{"compound": "alpha-quartz SiO2", "space_group": "P3221", "system": "Ga on Si's site next to Mg on Si's site, charge 0, spin 1/2, about C1 symmetry, nucleus: O with 1 O at 1.33 Å and 1 Mg at 2.13 Å, part of the defect and with the most spin", "method": "r2SCAN on HSE06 geometries", "remark": "in a test radical the isotropic part was over 25% off the all-electron value", "isotropic hyperfine parameter a for ¹⁷O [MHz]": -86.1, "¹⁷O dipolar hyperfine coupling T (A∥ = a_iso + 2T) [MHz]": -112}
{"compound": "monoclinic HfO2", "system": "Hg_Hf, charge -1, spin 1/2, about C1 symmetry, nucleus: O with 2 Hf at 2.06 to 2.08 Å and 1 Hg at 2.21 Å, with the most spin", "method": "DD-PBE0 on HSE06 geometries", "isotropic hyperfine parameter a for ¹⁷O [MHz]": -49.0, "¹⁷O dipolar hyperfine coupling T (A∥ = a_iso + 2T) [MHz]": -59.1, "C_Q(¹⁷O) [MHz]": -7.81, "atomic spin population (Voronoi partitioning) [electrons]": 0.360}